crystal & case & method & remark & result \\
\hline
gas-phase dissociative ionization e⁻ + BH2(OEt) → BH2⁺ + OEt + 2 e⁻ & - & ωB97M-V//ωB97X-D3(BJ) & not checked against measurements; a structure keeps a stray imaginary mode & thermochemical threshold at 0 K 14.15 eV \\
otherwise H-passivated Si(001)-2×1 surface & reaction Ge2H6(g) → GeH3* + GeH3* (dissociative adsorption; GeH3 goes to the Ge atom and GeH3 to the Si atom) at neighbouring atoms of two dimers in one row (bare Si and bare Ge), 2.36 nm² supercell & transition-state theory on HSE06-D3(BJ)//r²SCAN+rVV10 & r2SCAN+rVV10 missed its lab check on barriers & log rate (base 10, s⁻¹ per free site) with the gas at 1 Torr as the initial state, at 400 °C 1.8; log rate (base 10, s⁻¹ per free site) with the gas at 1 Torr as the initial state, at 600 °C 1.8; log rate (base 10, s⁻¹ per free site) with the gas at 1 Torr as the initial state, at 800 °C 1.8; log rate (base 10, s⁻¹ per free site) with the gas at 1 Torr as the initial state, at 1000 °C 1.9; lg(k/s⁻¹), adsorbed state → TS, at 400 °C 7.9; lg(k/s⁻¹), adsorbed state → TS, at 600 °C 8.9 \\